Calculated properties

r2SCAN+rVV10 run on 4H-SiC, Si-site As (AsSi) (site 2 of 2), 1 in 16 finished: substitutional energy = 3.7 eV
LAK run on wolframite-type MgMoO4 (P2/c), Mg-site Pd (PdMg), 1 in 4 (remark: doubtful: it includes the strain energy of another functional's geometry) finished: substitutional energy = 5.8 eV
PET-OMat-S (machine-learned potential) run on Sr2Pd5P2 (P4/mmm), Sr-site Ca (CaSr) (16-fold site), 1 in 8 finished: substitutional energy = -0.2 eV
SCAN+rVV10 run on ZnSnPSb (I212121), Sn-site Pb (PbSn), 1 in 8 (remark: doubtful: it includes the strain energy of another functional's geometry) finished: substitutional energy = 0.4 eV
r²SCAN run on Co5Ge3 (P63/mcm), Al substituting for Ge, 1 in 12 finished: substitutional energy = -1.1 eV
optB86b-vdW run on α-SnO (P4/nmm), C substituting for O, 1 in 16 (remark: doubtful: it includes the strain energy of another functional's geometry) finished: substitutional energy = 6.4 eV
PBEsol run on Zn3Se2Te (I-4m2), S substituting for Se, 1 in 10 finished: substitutional energy = -0.2 eV
r²SCAN run on Cd3ZnS2Se2 (Cmm2), Se-site As (AsSe), 1 in 8 finished: substitutional energy = 2.3 eV